Computed values

## SiO<sub>2</sub>(101) (α-cristobalite, 4.9 single silanols/nm²), band of the Si-O stretch of OH bonded to In and Si (one mode per cell) at the reacting site after the step O-H* + InMe3 → O-InMe2* + CH4, 1.6 nm² surface cell
GGA-PBEsol results
remark: not checked against measurements; the product may have lower forms; rough, from few k-points
infrared intensity (per cell, summed over both in-plane directions): 190 km/mol